First-principles data

formula  space group  case  functional  calculated band gap [eV]  expt.
SiC (carborundum)  P3m1  +3% biaxial strain in the (11-20) plane, other dimensions held  HSE06  2.42  unstrained SiC (4H, P63mc): band gap = 3.28 eV